{"compound": "zinc at the Σ7 twist grain boundary on the (0001) plane of hcp ruthenium", "system": "on Ru sites, solute coverage 0.75 atoms/nm²", "method": "PBEsol + Landauer transport", "remark": "the same calculation in r2SCAN missed its lab check on pure metals' clean boundaries; may not be converged", "ΔRA relative to the clean boundary [fΩ m²]": 0.047, "areal resistance [fΩ m²]": 0.672, "average reflection probability R [%]": 53.0, "area-normalized Landauer conductance [×10¹⁵ S/m²]": 0.7881}
{"compound": "Ni-site W in the Σ5 (210)/[001] symmetric tilt GB of NiAl with the CsCl structure", "system": "1.36 solutes per nm² of boundary", "method": "PBEsol + Landauer transport", "remark": "the same calculation in r2SCAN missed its lab check on pure metals' clean boundaries; may not be converged", "ΔRA relative to the clean boundary [fΩ m²]": 0.221, "areal resistance [fΩ m²]": 1.00, "average reflection probability R [%]": 50.7, "area-normalized Landauer conductance [×10¹⁵ S/m²]": 0.5046}
{"compound": "N-decorated Σ9 (114)[1-10] symmetric tilt grain boundary in fcc Rh", "system": "interstitial, 0.82 solute atoms/nm²", "method": "LAK + Landauer transport", "remark": "the same calculation in r2SCAN missed its lab check on pure metals' clean boundaries; may not be converged", "ΔRA relative to the clean boundary [fΩ m²]": 0.051, "areal resistance [fΩ m²]": 0.450, "average reflection probability R [%]": 51.8, "area-normalized Landauer conductance [×10¹⁵ S/m²]": 1.152}
{"compound": "O at the Σ5 (310)[001] symmetric tilt grain boundary of Ir (fcc)", "system": "interstitial, 1.07 solute atoms/nm²", "method": "PBEsol + Landauer transport", "remark": "the same calculation in r2SCAN missed its lab check on pure metals' clean boundaries; may not be converged", "ΔRA relative to the clean boundary [fΩ m²]": -0.050}